Calculated properties

At the LDA level, the neutral point defect F(i) in monoclinic caustic soda (P21/m) (24-site supercell) (remark: doubtful) shows a cell spin magnetic moment of 0.000 μB and a maximum local spin moment of 0.000 μB.

At the PBE level, the neutral point defect V(As) (site 6 of 7) in Al6GaAs7 (Cm) (42-site supercell) (remark: doubtful: the moment doesn't fit the electron count, so bands are partly filled on this k-mesh) shows a cell spin magnetic moment of 0.752 μB and a maximum local spin moment of 0.058 μB.

At the TPSS level, the neutral point defect V(Si) (site 2 of 2) in HfSi5N8 (I-4) (28-site supercell) (remark: doubtful: the cell, or its vacuum, may be too small for this result) shows a cell spin magnetic moment of 2 μB and a maximum local spin moment of 0.463 μB.

According to r2SCAN, the neutral point defect V(N) in AlSc3N4 (P-43m) (32-site supercell) has a cell spin magnetic moment of 1 μB and a maximum local spin moment of 0.096 μB.

At the PBEsol level, a neutral O vacancy (next to 1 Al) in MgAl2TiO6 (P-3m1) (40-atom cell) (remark: doubtful: the moment doesn't fit the electron count, so bands are partly filled on this k-mesh) shows a cell spin magnetic moment of 0.865 μB and a maximum local spin moment of 0.076 μB.

At the PBE+D3 level, the neutral point defect V(Ga) (site 1 of 3) in AlGa3O6 (R3) (40-site supercell) shows a cell spin magnetic moment of 3 μB and a maximum local spin moment of 0.421 μB.

At the rSCAN level, the neutral point defect V(N) (site 1 of 4) in Ge3Si3N8 (C2) (28-site supercell) shows a cell spin magnetic moment of 1 μB and a maximum local spin moment of 0.172 μB.

According to PBEsol, the point defect Ag(Zn) (site 1 of 3) in Zn3CdMg2O6 (P3m1) (on 1 of 9 sublattice sites) (remark: doubtful) has a cell spin magnetic moment of 0.406 μB and a maximum local spin moment of 0.113 μB.

At the PBE level, the neutral point defect Br(Mo) in MoSBr (F-43m) (24-site supercell) (remark: doubtful) shows a cell spin magnetic moment of 0.977 μB.

According to PBEsol, the point defect Co(Cr) in copper(I) chromite (C2/m) (on 1 of 8 sublattice sites) has a cell spin magnetic moment of 3.001 μB and a maximum local spin moment of 2.672 μB.

At the LAK level, the point defect Ti(Bi) in a sheet of BiSbSe3 (on 1 of 4 sublattice sites) shows a cell spin magnetic moment of 1 μB and a maximum local spin moment of 0.865 μB.

At the PBE+D3(BJ) level, the neutral point defect Zn(Sn) (site 2 of 2) in Sn2ZnMgO6 (R3) (40-site supercell) shows a cell spin magnetic moment of 2 μB and a maximum local spin moment of 0.234 μB.

According to r2SCANh, the point defect P(Se) (site 2 of 3) in ZrHf2Se6 (P-3m1) (P doping level: 4.17%) (remark: doubtful) has a cell spin magnetic moment of 0.499 μB and a maximum local spin moment of 0.065 μB.

According to r2SCAN, As substituting for Zn in Mg2ZnSSe2 (I-4m2) (20% As) has a cell spin magnetic moment of 1 μB and a maximum local spin moment of 0.332 μB.

At the PBEsol level, the neutral point defect V(P) (next to 3 Al and 1 Ga) in AlGaInP3 (P3m1) (24-site supercell) (remark: doubtful: the moment doesn't fit the electron count, so bands are partly filled on this k-mesh) shows a cell spin magnetic moment of 0.776 μB and a maximum local spin moment of 0.042 μB.

At the PBE level, the neutral point defect V(Si) in SnSiO4 (P-421m) (24-site supercell) shows a cell spin magnetic moment of 3.969 μB and a maximum local spin moment of 0.494 μB.